Q: What does DFT (r2SCAN) give for C diffusion along the (21-31) twin boundary in hcp Ru (remark: this method missed its lab check)?
A: The C_i migration barrier, [-12-1-3] direction is 0.42 eV and the migration barrier of the interstitial C (in the plane, perpendicular to [-12-1-3]) is 1.31 eV.

Q: What does optB86b-vdW on r²SCAN geometries give for lithium incorporated on the aluminum sublattice (Li<sub>Al</sub>) in AlIr (Pm-3m) (remark: not checked against measurements; may not be converged with the cell's size)?
A: The dissolution energy of Li with elemental bulk Li and Al as reference states is -0.18 eV.

Q: What does HSE06 on r²SCAN+rVV10 geometries give for Hf<sub>0.5</sub>Zr<sub>0.5</sub>O<sub>2</sub> (polar orthorhombic Pca2₁) doped with Ba on 3.12% of the cation sublattice and charge-balanced by vacancies on 1.56% of O sites (epitaxial constraint: polar phase (001), biaxial strain -3%, orientation of lowest energy for this phase, 1 SQS, Zr<sub>16</sub>Hf<sub>15</sub>BaO<sub>63</sub>) (remark: not checked against measurements)?
A: The energy difference from the polar Pca2_1 film, E − E<sub>film</sub>(Pca2_1) is -63.2 meV per formula unit.

Q: What does rev-vdW-DF2 give for Si<sub>2</sub>Cl<sub>6</sub> on the Si-terminated (112) surface of tetragonal MoSi<sub>2</sub> bearing 8.1 CO species per nm² (slab cell with a surface area of 1.24 nm²) (remark: the surface itself rearranges; the layer rearranges into a lower form than its reference; an adsorbed state may be short-lived; the layer has a lower arrangement that the search missed; may include a further rebuilding of the surface)?
A: The net adsorbate charge (Bader partitioning of the electron density) is 0.01 e, the work-function difference between the surface with and without the adsorbate is -0.16 eV and the largest harmonic frequency of the adsorbed species is 594 cm-1.

Q: What does DFT (r2SCAN) give for an O atom (bonded to 2 Ga and 1 Zn; 3.28 Å from the defect) at an O vacancy holding two H (charge +2; as one H on metal and a hydroxyl; the missing O was bonded to 2 Ga and 1 Zn; nearest metals Ga at 1.8 Å, Ga at 1.9 Å, Zn at 3.2 Å, Ga at 3.4 Å and Ga at 3.5 Å) in amorphous Ga-Zn oxide (Ga:Zn = 2:1) (remark: not checked against measurements; a learned potential made the glass; without the cell's charged background, about 0.2 eV higher per unit of positive charge; with the core hole its sign may differ)?
A: The O 1s binding energy shift in the initial-state approximation, relative to the O mean in the pristine film is 0.06 eV and the initial-state O 1s core-level shift (CLS) from the same atom's binding energy in the pristine structure is -0.02 eV.

Q: What does r²SCAN+rVV10 give for the band of the C-C stretch of CH3 bonded to C (mixed with the torsion of OH bonded to Si; the lower in wavenumber of 2 such; one mode per cell) at the reacting site after the step O-HfCl3* + tBuOH → O-HfCl2(OtBu)* + HCl (earlier: HfCl4 binds at O-H and loses Cl as HCl) on α-cristobalite SiO2(101) with 4.9 single silanols per nm² (1.6 nm² cell) (remark: such values missed their lab check in r2SCAN+rVV10; the product may have lower forms)?
A: The harmonic frequency ω is 780 cm-1.

Task: estimate the DD-PBE0 on HSE06 geometries result for carbon incorporated on the oxygen sublattice adjacent to yttrium incorporated on the zirconium sublattice (C<sub>O</sub>–Y<sub>Zr</sub>) in HZO (Pc) (polar orthorhombic phase, Hf and Zr in alternate (001) planes, charge +2, spin 1/2, on the O site with 2 Hf and 2 Zr at a mean 2.19 Å, about C1 symmetry, nucleus: Hf with 7 O at 2.03 to 2.27 Å, 3.23 Å from the atom with the most spin).
Answer: site spin magnetisation (Voronoi-cell integration) 0.012 electrons

Task: estimate the r²SCAN+rVV10 + harmonic transition-state theory on rescaled r²SCAN geometries and vibrations result for sulfur diffusing interstitially in iridium oxide (P4<sub>2</sub>/mnm) (S on the O site with that O atom displaced, slowest direction, in the (001) plane) (remark: not checked against measurements; most of the impurity would be trapped at vacancies, so a measured diffusivity would be lower).
Answer: log10 of the diffusion coefficient in m²/s at 100 °C -36.9, log10 of the diffusion coefficient in m²/s at 400 °C -23.0, log10 of the diffusion coefficient in m²/s at 800 °C -16.6, Arrhenius activation energy E<sub>a</sub> of diffusion at 400 °C 2.30 eV and log10 of the diffusion pre-exponential factor D<sub>0</sub> (m²/s) at 400 °C -5.8

Task: estimate the optB86b-vdW on r²SCAN geometries result for antimony diffusion by exchange with a vacancy in dimolybdenum carbide (Pbcn) (Mo-site substitution plus Mo vacancy, a < c < b cell convention) (remark: not checked against measurements; the host rearranges differently round the pair and the lone vacancy).
Answer: vacancy–solute binding energy, positive for attraction 2.18 eV

Q: What does DFT (r2SCAN) give for an O vacancy near the interface of HfO2 on GaN(0001) (1.5 Å into the amorphous HfO2 from interface 2, the N face, (000-1), of GaN against HfO2, at a site bonded to 3 Hf) (remark: one site in one model; a nearby site is lower; a lower state of another sort isn't counted; the defect moves or rebonds away from this site; a lower structure may be missing; the same calculation in HSE06 missed its lab check)?
A: The effective correlation energy U_eff at charge state +1 is 1.85 eV.

Task: estimate the RPBE//rev-vdW-DF2 result for Al(C<sub>2</sub>H<sub>5</sub>)<sub>3</sub> on the Al-terminated (110) surface of Al<sub>3</sub>Ta precovered with 17.9 Ta/nm² (slab cell with a surface area of 1.4 nm²) (remark: the same calculation in rev-vdW-DF2 missed its lab check on clean surfaces; an adsorbed state may be short-lived; it may split as it lands).
Answer: ΔE<sub>ads</sub> (negative for stable adsorption) -1.38 eV

Q: What does dielectric-dependent range-separated hybrid r²SCAN give for chromium substituting for molybdenum next to one hydrogen adatom in free-standing monolayer 2H-MoTe<sub>2</sub> (remark: the defect holds the carrier little better than the perfect sheet does; the same atoms are lower as another defect; such values missed their lab check)?
A: The E(-/2-) - E<sub>VBM</sub> is 1.84 eV, the E<sub>CBM</sub> - E(-/2-) is 0.06 eV and the (-1/-2) charge transition level relative to the vacuum level is -3.56 eV.

Q: What does HSE06-D3(BJ)//r²SCAN+rVV10 give for the etch step (*Ge)2(*GeH)Ge(NH2) + HF(g) → (*Ge)2GeF(NH2) + *GeH2 (HF breaking the Ge-Ge dimer bond) on Ge(100)(2×1) with two H atoms per dimer (one on each Ge) (A<sub>cell</sub> = 1.28 nm²) (remark: its k-points omit Γ, so the gap may be too wide)?
A: The theoretical pre-reaction bandgap of the thin slab with surface states is 1.75 eV, the highest occupied level of the slab relative to the vacuum level before reaction is -4.94 eV, the lowest unoccupied level of the slab relative to the vacuum level before reaction is -3.19 eV, the theoretical HOMO–LUMO gap of the thin slab at the transition state, including surface states is 1.64 eV and the theoretical bandgap of the thin slab with surface states in the adsorbed-product configuration is 1.85 eV.

Task: estimate the binary-encounter-Bethe (BEB) theory on G0W0 levels//ωB97X-D3(BJ) result for gaseous WH2F3 (name: trifluorodihydridotungsten) (remark: not checked against measurements).
Answer: total electron-impact ionization cross section at 10 eV 0.0648 Å², total electron-impact ionization cross section at 12 eV 0.176 Å², total electron-impact ionization cross section at 15 eV 0.591 Å², total electron-impact ionization cross section at 20 eV 2.22 Å², total electron-impact ionization cross section at 30 eV 5.01 Å² and total electron-impact ionization cross section at 50 eV 7.64 Å²

Q: What does transition-state theory with Eckart tunneling on ωB97M-V//ωB97X-D3(BJ) give for the gas-phase ligand-exchange reaction MoH(O)<sub>2</sub>Br + AlH<sub>3</sub> → MoH<sub>2</sub>(O)<sub>2</sub> + AlH<sub>2</sub>Br (remark: not checked against measurements; in ωB97M-V at 300 °C it's limited by collisions, so only an upper bound; overstated, as the saddle lies below the reactants; the pair may be trapped as a complex)?
A: The log10 of the ratio of reaction rate to collision rate at 100 °C in the high-pressure limit is 0.0, the log10 of the ratio of reaction rate to collision rate at 200 °C in the high-pressure limit is 0.0, the log10 of the ratio of reaction rate to collision rate at 300 °C in the high-pressure limit is 0.0 and the log10 of the ratio of reaction rate to collision rate at 400 °C in the high-pressure limit is 0.0.

Task: estimate the PBEsol ΔSCF on r²SCAN+rVV10 geometries result for an N atom (in C9H17N2Zr; bonded to 2 C and Zr, and to Zr of the surface; one of 2 alike) of the adsorbed product of the step O-H* + ZrCp(NMe2)3 → O-Zr(C5H5)(NMe2)2* + HNMe2 on hydroxylated m-ZrO<sub>2</sub>(-111) slab with 4.5 bridge-bonded OH per nm² of surface (0.75 nm⁻² coverage) (remark: not checked against measurements; the product may have lower forms).
Answer: nitrogen 1s core-level binding-energy shift relative to gas-phase CpZr(NMe2)3 N bonded to 2 C and Zr, averaged over 3 atoms -0.19 eV

Task: estimate the r²SCAN+rVV10//rev-vdW-DF2 result for a cyclopentadienylrhodium (RhCp) adlayer on Rh(100) (slab cell with a surface area of 1.82 nm²) (remark: not checked against measurements).
Answer: mean formation energy per adsorbate at 0.6 per nm², against Rh(s), CH<sub>4</sub>(g) and H<sub>2</sub>(g) 4.83 eV, mean formation energy per adsorbate at 1.1 per nm², against Rh(s), CH<sub>4</sub>(g) and H<sub>2</sub>(g) 4.91 eV, mean formation energy per adsorbate at 1.7 per nm², against Rh(s), CH<sub>4</sub>(g) and H<sub>2</sub>(g) 4.83 eV, mean formation energy per adsorbate at 2.8 per nm², against Rh(s), CH<sub>4</sub>(g) and H<sub>2</sub>(g) 4.98 eV, mean formation energy per adsorbate at 3.3 per nm², against Rh(s), CH<sub>4</sub>(g) and H<sub>2</sub>(g) 5.01 eV and mean formation energy per adsorbate at 3.9 per nm², against Rh(s), CH<sub>4</sub>(g) and H<sub>2</sub>(g) 5.16 eV

Q: What does HSE06 (relaxed in HSE06) give for O-vacancy defect in a-In-Ga-Sn-O of metal composition In:Ga:Sn = 1:1:1 (atomic) (Fermi level at the conduction band edge, relative to ½O<sub>2</sub>) (remark: a learned potential made the glass; not checked against measurements; some of its traps are shallow in r2SCAN, and may ionise in a larger cell)?
A: The site-to-site variation (standard deviation) of ΔH<sub>f</sub> for the defect with charge 0 is 0.59 eV.

Task: estimate the RPBE result for Mo diffusion along the coincidence interface of Rh(111) with O-terminated α-quartz SiO2(0001) (matched at 13:4 surface cells, rotated by 13.9°, SiO2 strained by -1.5% and -1.5%) (remark: the same calculation in r2SCAN missed its lab check; an idealized interface; metastable, as the host can rebuild around the defect; not relaxed in its magnetic state).
Answer: Q ∥ [-101] (incl. any defect formation) 2.77 eV, Q ∥ [1-21] (incl. any defect formation) 2.77 eV, minimum activation energy over directions, referenced to bulk diffusion -0.92 eV and segregation-corrected activation energy difference, Q<sub>gb</sub> + E<sub>seg</sub> − Q<sub>bulk</sub> (easiest direction) -2.22 eV

Q: What does r²SCAN+rVV10 on rescaled r²SCAN geometries give for interstitial argon (Ar<sub>i</sub>) in Al<sub>3</sub>Ni<sub>2</sub> (P-3m1) (p(Ar) = 1 bar, compound formation neglected) (remark: not checked against measurements)?
A: The base-10 logarithm of the solid solubility of argon at 100 °C in atoms per matrix atom is -96.2, the base-10 logarithm of the solid solubility of argon at 400 °C in atoms per matrix atom is -56.3 and the base-10 logarithm of the solid solubility of argon at 800 °C in atoms per matrix atom is -37.7.

Task: estimate the hybrid DFT (HSE06) result for rhenium incorporated on the indium sublattice (Re<sub>In</sub>) in Al<sub>3</sub>InP<sub>4</sub> (P-43m) (ordered phase of the alloy) (remark: spin-orbit coupling matters here, and is left out; less sure for a partly filled d or f shell; the host's gap may be too narrow).
Answer: E(+/0) - E<sub>VBM</sub> 0.87 eV, E<sub>CBM</sub> - E(+/0) 1.53 eV, E(0/-) - E<sub>VBM</sub> 2.15 eV and E<sub>CBM</sub> - E(0/-) 0.25 eV

Q: What does PBEsol on HSE06 geometries give for magnesium incorporated on the hafnium sublattice adjacent to magnesium incorporated on the hafnium sublattice (Mg<sub>Hf</sub>–Mg<sub>Hf</sub>) in hafnium oxide (Pca2<sub>1</sub>) (charge -1, spin 1/2, about C1 symmetry, nucleus: Hf with 7 O at 2.04 to 2.30 Å, 2.3 Å from the atom with the most spin) (remark: this charge is never the stable one; the electron may be partly the host's own; the isotropic part lacks core polarization)?
A: The Hf-177 isotropic HFCC is -6.45 MHz and the ¹⁷⁷Hf dipolar HFC A<sub>dip</sub> (A∥ = A<sub>iso</sub> + 2A_dip) is -0.36 MHz.

Q: What does rev-vdW-DF2//r²SCAN+rVV10 give for the etch step (*C)3Si• + HCl(g) → (*C)3SiCl + H(g) (the dangling bond taking Cl from HCl) on 4H-SiC(0001) slab whose top-layer Si atoms are each capped with a single H (A<sub>cell</sub> = 0.98 nm²) (remark: r2SCAN+rVV10 missed its lab check on barriers; on the hexagonally stacked one of this polytype's two terraces; semilocal DFT tends to lower or remove radicals' barriers)?
A: The barrier height ΔE‡ above the adsorbed pre-reaction complex is 0.31 eV, the relative TS energy (separated reactants = 0) is 0.17 eV, the reverse activation energy relative to the adsorbed products is 0.33 eV and the maximum energy increase from any state to any later state along the reaction path, counting desorption is 0.31 eV.

Task: estimate the harmonic transition-state theory on RPBE//rev-vdW-DF2 result for the reaction Si<sub>2</sub>H<sub>6</sub>* → SiH<sub>3</sub>SiH<sub>2</sub>* + H* on Si-terminated IrSi(011) (axes b < a < c) precovered with 5.1 F per nm² (slab cell with a surface area of 1.57 nm²) (remark: a bond is so stretched that an adsorbate may be little more than its pieces).
Answer: log10 of the reverse rate constant in s⁻¹ at 300 °C, per site at unit coverages -1.6

Task: estimate the rev-vdW-DF2 on r²SCAN+rVV10 geometries result for the reaction Zn-O + H2 → Zn-H + H-O of one molecule with one Zn-O bond in ZnSnO<sub>3</sub> in non-crystalline form (one site chosen for a low-lying TS, bond length 2.07 Å, attacked Zn neighbors: 4 O, leaving O neighbors: 3 Zn + 1 Sn, angles to the bond: 97°, 111°, 125°) (remark: the same calculation in r2SCAN+rVV10 missed its lab check on reaction energies; a learned potential made the glass; the search is unsure in glasses with a metal; reducing the cations instead may be far more favourable; includes a lasting rearrangement of the glass).
Answer: ΔE<sub>rxn</sub> (vs. free molecule + empty glass, negative = favourable) 0.64 eV

Task: estimate the RPBE//rev-vdW-DF2 result for the reaction SiH4* → SiH3* + H* on Si-terminated PtSi(011) (axes b < a < c) precovered with 3.8 CH3 per nm² (slab cell with a surface area of 1.58 nm²).
Answer: reverse barrier referenced to the products adsorbed separately 1.95 eV and energy of the activated complex relative to the reactant in the gas phase 0.91 eV

Q: What does LAK with a full core hole on r²SCAN geometries give for an O atom (of a hydroxyl; neighbours In at 2.13 Å (which has 6 O), In at 2.13 Å (5 O); H at 0.972 Å; 0.97 Å from the defect) at interstitial H (charge +1; as a hydroxyl; nearest metals In at 2.6 Å, In at 2.7 Å, Zn at 2.8 Å, Zn at 3.0 Å and In at 3.1 Å) in amorphous InGaZnO4 of low density (5.53 g/cm³) (1 eV broadening, energy scale calibrated to ZnO's measured peak) (remark: not checked against measurements; a learned potential made the glass)?
A: The σ<sub>peak</sub> (O K-edge absorption, 1st of 2 peaks) is 1.76 Mb and the σ<sub>peak</sub> (O K-edge, 2nd of 2 peaks) is 0.85 Mb.

Task: estimate the DFT (r2SCAN) result for diffusion of the Si vacancy along the (112)[1-10] symmetric tilt grain boundary in C11b WSi2 (remark: not checked against measurements).
Answer: E<sub>segr</sub> vs the same defect in bulk WSi<sub>2</sub> (<0 = bound) -1.27 eV

Q: What does r²SCAN on HSE06 geometries give for nitrogen incorporated on the oxygen sublattice (N<sub>O</sub>) in bixbyite indium oxide (charge +2, spin 1/2, about C1 symmetry, nucleus: In with 5 O at 2.09 to 2.19 Å, 3.45 Å from the atom with the most spin)?
A: The ¹¹⁵In nuclear quadrupole coupling constant is 276 MHz and the site spin magnetisation (Voronoi-cell integration) is 0.000 electrons.

Q: What does PBE0-D3(BJ)/SMD//B3LYP-D4 give for aqueous-phase HBr attack cleaving the Ti–N linkage of the Ti(OH)<sub>3</sub>-NHTi(OH)<sub>3</sub> cluster representing an oxidized titanium nitride surface (1 M pre-complexed etchant, +3 explicit H2O, new metal-ligand bond forms first) (remark: this method missed its lab check; includes the metal's uptake of water; the metal may hold too few waters; forms with a further bridge, which can be much lower, were left out)?
A: The Gibbs free energy change at 25 °C from the separated reactants to transition state 1 (Ti-Br bond-forming step) is -33.6 kJ mol⁻¹, the G(intermediate) − G(separated reactants) at 25 °C (bond intact, new non-aqua ligand on the metal) is -34.1 kJ mol⁻¹ and the Gibbs free energy of the product complex relative to the separated reactants at 25 °C is -90.9 kJ mol⁻¹.

Q: What does r²SCAN+rVV10 give for a single Ru adatom on Si(100)-(2×1):H (1 H per Si dimer atom) (remark: the adatom is metastable, as it's lower once it enters or rearranges the surface; it lies within the top layers, so is no ordinary adatom; functionals disagree on its spin)?
A: The nearest-neighbour distance to Si at the preferred adsorption site is 2.37 Å, the adsorption height at the most stable site, measured from the clean surface's topmost atom is -2.63 Å, the atoms-in-molecules (AIM) charge at the lowest-energy site is -0.29 e and the absolute Hirshfeld spin moment of the adatom at its most stable site is 1.28 μB.

Task: estimate the LAK on r²SCAN geometries result for the metal atom (of those within 4 Å) whose 1s level changes most at interstitial H (charge +1) in amorphous multicomponent oxide with In, Ga and Zn cations in a mole ratio of 1:1:2 (remark: such values missed their lab check; a learned potential made the glass; some sites include a lasting rearrangement of the glass).
Answer: largest magnitude of the ⁷¹Ga quadrupole coupling constant C_Q over 11 sites where the metal is Ga 27.8 MHz and std. dev. (1σ) of abs(C_Q) for ⁷¹Ga over 11 sites where the atom is Ga 6.0 MHz